Computed values

Rh3Ir (space group I4/mmm, tetragonal), gold-on-rhodium substitution (site 1 of 2), sublattice concentration 1/24
functional: DFT-r2SCAN
mean density of states in a window of roughly ±0.4 eV centred on EF: 1.148 states/eV per atom

Al3Ga3Y2 (space group R-3m, rhombohedral), neutral aluminum-on-gallium antisite, 32-atom supercell
functional: DFT-HSE06
mean density of states in a window of roughly ±0.4 eV centred on EF: 0.292 states/eV per atom

MnFeSi4 (space group P4/mmm), Ge substituting for Si (next to 4 Mn and 1 Si), 1 in 36
functional: DFT-r2SCAN
mean density of states in a window of roughly ±0.4 eV centred on EF: 0.335 states/eV per atom
spin polarization around the Fermi energy: -6.89 %
total spin moment per cell: 8.5 Bohr magnetons
largest local magnetic moment (spin contribution): 1.156 Bohr magnetons

Ga4InPt3Ca2 (space group P-4m2, tetragonal), neutral indium-on-calcium antisite, 30-atom supercell
functional: DFT-PBEsol
mean density of states in a window of roughly ±0.4 eV centred on EF: 0.439 states/eV per atom

Cu5Ag3 (space group Cmmm, orthorhombic)
functional: DFT-PBEsol
mean density of states in a window of roughly ±0.4 eV centred on EF: 0.281 states/eV per atom

Nb (space group Im-3m)
functional: r²SCAN+SOC
mean density of states in a window of roughly ±0.4 eV centred on EF: 1.418 states/eV per atom

Mo2Nb5Ti5 (space group C2/m, monoclinic), vanadium-on-niobium substitution (next to 2 Mo, 4 Nb and 8 Ti), 20% V-doped
functional: r²SCAN+rVV10
mean density of states in a window of roughly ±0.4 eV centred on EF: 1.335 states/eV per atom

GeSi4C2 (space group Cm, monoclinic), tin-on-silicon substitution (site 5 of 8), sublattice concentration 1/24
functional: BEEF-vdW
mean density of states in a window of roughly ±0.4 eV centred on EF: 0.201 states/eV per atom

Mo4W3HfN8 (space group Pm, monoclinic), carbon-on-nitrogen substitution (site 2 of 8), sublattice concentration 1/16
functional: HSE12
mean density of states in a window of roughly ±0.4 eV centred on EF: 0.230 states/eV per atom

TiNb2Si6 (space group C222)
functional: DFT-HSE06
mean density of states in a window of roughly ±0.4 eV centred on EF: 0.228 states/eV per atom

Al3Ti2 (space group P4/m, tetragonal), germanium-on-aluminum substitution (next to 6 Al and 6 Ti), sublattice concentration 1/24
functional: DFT-PBEsol
mean density of states in a window of roughly ±0.4 eV centred on EF: 0.608 states/eV per atom

In4CuMg (space group I4/mcm, tetragonal), gold-on-copper substitution, sublattice concentration 1/4
functional: DFT (LDA)
mean density of states in a window of roughly ±0.4 eV centred on EF: 0.314 states/eV per atom